Computed values

1. CaRhO6Br [P312], (0001) biaxial strain, ε_∥ = +2.4%, ε_⊥ = 0: HSE06 nearest-neighbor distance averaged over all atoms 1.912 angstrom, shortest Ca–X distance (X in the first shell) 2.419 angstrom, largest Ca–ligand distance in the first coordination shell 2.419 angstrom
2. NiCu6In [P-6m2], lattice fixed to that of AuCu6In: r2SCAN nearest-neighbor distance averaged over all atoms 2.598 angstrom, mean Ni-site bond distance (CN = 12) 2.661 angstrom